Computed values

Compound & Case & Theory & Remark & Result \\
\hline
α-cristobalite SiO$_{2}$(101) with a single-silanol density of 4.9 nm⁻² & reaction O-AlMe(OiPr)* + N2O → O-Al(OMe)(OiPr)* + N2 (oxidant's insertion; following O-H* + AlMe2(OiPr) → O-AlMe(OiPr)* + CH4; the grafted Al is bonded to one O and one OH of the surface), 1.63 nm² cell & r2SCAN+rVV10 & - & computed band gap of the thin slab before the reaction step (surface states included) 5.28 eV; computed thin-slab band gap with surface states for the activated complex 2.53 eV \\
monoclinic HfO$_{2}$ & Cu-Mg pair (Cu$_{\mathrm{i}}$–Mg$_{\mathrm{Hf}}$), charge +2, spin 1/2, about C1 symmetry, nucleus: Cu with 4 O at 1.81 to 1.84 Å, 1 Mg at 2.49 Å and 1 Hf at 2.65 Å, part of the defect, 3.57 Å from the atom with the most spin & DD-PBE0 on HSE06 geometries & transition-metal guests' couplings missed their lab check & isotropic hyperfine coupling constant a$_{iso}$ for ⁶³Cu -6.78 MHz; ⁶³Cu anisotropic hyperfine constant b (A∥ = a + 2b) -0.55 MHz \\
6-atom Bi cluster on hydroxylated α-Al$_{2}$O$_{3}$(0001), with 15.3 bridging OH per nm² & lowest form found, unreacted with the surface & HSE06+D3(BJ)//r2SCAN+rVV10 & the same calculation in r2SCAN+rVV10 missed its lab check & binding energy per atom relative to isolated adatoms (positive = bound) 1.81 eV; average binding energy per atom of the supported cluster, free-atom reference (positive = bound) 2.31 eV; fragmentation energy into adsorbed clusters of 4 and 2 atoms 1.22 eV \\
(110) surface of iron with one adatom & reaction Fe* + 2 HCl(g) + pyridine(g) → FeCl2(py)(g) + H2(g) (py = pyridine) at the added Fe atom (originally bonded to 4 Fe), 1.44 nm² cell & rev-vdW-DF2//r2SCAN+rVV10 & not checked against measurements & ΔE$_{rxn}$ per atom removed (overall reaction) -1.17 eV \\